Computed values

Crystal, Symmetry, Theory, Theoretical minimum direct band gap [eV]
ordered Sn0.125Ge0.125Si0.75, "R3m, rhombohedral", HSE06, 0.758